DFT results

We ran GAM on a neutral Cu interstitial in FeAs2O in Pmc21 (32-atom cell, from the pure elements) (remark: doubtful: it includes the strain energy of another functional's geometry) and found that its formation energy is 1.46 eV.
We ran r2SCAN+rVV10 on neutral antisite Pd on the Fe sublattice in Fe-Pd-Au compound Fe<sub>2</sub>Pd<sub>6</sub>Au in Fmmm (27-atom cell, μ<sub>i</sub> = μ<sub>i</sub>(pure element)) (remark: doubtful: it includes the strain energy of another functional's geometry) and found that its formation energy is 0.14 eV.
We ran PBEsol on neutral antisite P on the S sublattice in La<sub>3</sub>P<sub>2</sub>S in P-3m1 (54-atom cell, μ<sub>i</sub> = μ<sub>i</sub>(pure element)) and found that its formation energy is 1.44 eV.
When a neutral Al monovacancy in Sc-Cu-Al compound Sc<sub>2</sub>Cu<sub>3</sub>Al in P6<sub>3</sub>/mmc (36-atom cell, μ<sub>i</sub> = μ<sub>i</sub>(pure element)) is calculated with BEEF-vdW (remark: doubtful: it includes the strain energy of another functional's geometry), the formation energy is 2.30 eV.
We ran PBEsol on neutral antisite Li on the Ti sublattice (site 3 of 3) in lithium titanium oxide LiTi<sub>3</sub>O<sub>6</sub> in R3 (40-atom cell, μ<sub>i</sub> = μ<sub>i</sub>(pure element)) and found that its formation energy is 0.77 eV.
We ran PBEsol on neutral interstitial H in Mg-Y-Sc compound Mg<sub>14</sub>YSc in P4/mmm (64-atom cell, μ<sub>i</sub> = μ<sub>i</sub>(pure element)) and found that its formation energy is -0.26 eV.
We ran r2SCAN on a neutral Mg monovacancy in lithium magnesium manganese fluoride Li<sub>2</sub>MgMnF<sub>6</sub> in R3 (40-atom cell, μ<sub>i</sub> = μ<sub>i</sub>(pure element)) (remark: doubtful) and found that its formation energy is 6.45 eV.
We ran BEEF-vdW on a neutral Sn monovacancy (site 4 of 8) in Au-Cu-In-Sn compound Au<sub>3</sub>Cu<sub>4</sub>InSn<sub>8</sub> in P3m1 (48-atom cell, μ<sub>i</sub> = μ<sub>i</sub>(pure element)) (remark: doubtful: it includes the strain energy of another functional's geometry) and found that its formation energy is 1.00 eV.
We ran PBEsol on neutral antisite Hg on the Al sublattice in potassium mercury aluminum sulfide KHg<sub>2</sub>AlS<sub>4</sub> in I222 (32-atom cell, μ<sub>i</sub> = μ<sub>i</sub>(pure element)) and found that its formation energy is 3.90 eV.
We ran r2SCAN on a neutral Zr interstitial in SrZrTeO6 in P312 (27-atom cell, from the pure elements) and found that its formation energy is -3.89 eV.
We ran HSE06 on the neutral B self-interstitial in V<sub>5</sub>B<sub>2</sub>Ge in I4/mcm (32-atom cell, μ<sub>i</sub> = μ<sub>i</sub>(pure element)) (remark: doubtful: it includes the strain energy of another functional's geometry) and found that its formation energy is 1.09 eV.
We ran PBEsol on a neutral Ti monovacancy (next to 2 C and 4 N) in ordered Hf<sub>0.5</sub>Ti<sub>1.5</sub>CN in Pmmm (32-atom cell, μ<sub>i</sub> = μ<sub>i</sub>(pure element)) and found that its formation energy is 5.43 eV.
We ran r2SCAN+SOC on the neutral La self-interstitial in La-Pd-Ag compound La<sub>4</sub>PdAg<sub>3</sub> in Pmm2 (32-atom cell, μ<sub>i</sub> = μ<sub>i</sub>(pure element)) (remark: doubtful: it includes the strain energy of another functional's geometry) and found that its formation energy is 1.50 eV.
We ran rVV10 on a neutral Mo-on-Ta antisite (site 1 of 2) in Ta2WMoS8 in P3m1 (48-atom cell, from the pure elements) and found that its formation energy is 0.48 eV.
We ran SOGGA on a neutral Zn vacancy (site 2 of 2) in Rh4CuZn3 in I4/mmm (32-atom cell, from the pure elements) (remark: doubtful: it includes the strain energy of another functional's geometry) and found that its formation energy is 3.17 eV.
When neutral antisite Au on the Pt sublattice (site 1 of 2) in Pt-Au-Zn compound Pt<sub>4</sub>AuZn<sub>10</sub> in C2/m (45-atom cell, μ<sub>i</sub> = μ<sub>i</sub>(pure element)) is calculated with PET-OMAD-S (machine-learned potential), the formation energy is 0.56 eV.